compound  symmetry  system  functional  result
Sb2SSeTe  -  freestanding sheet, two monolayers in the same orientation, tellurium above sulfur  r²SCAN+D3(BJ)  calculated band gap Eg 0.28 eV
L10 PdPt  -  1:1 superlattice  PBEsol  calculated density 17.00 g/cm3; avg. NN distance rNN 2.750 Å; a 2.754 Å; c 3.882 Å; average bond length from Pd to its 12 closest atoms 2.751 Å; average bond length from Pt to its 12 closest atoms 2.751 Å
HfSe2  -  sheet  optB86b-vdW  electron affinity (EA) 5.62 eV
ordered ZnSe0.25S0.25Te0.5  P3m1  1:1 superlattice  PBE  K0 51 GPa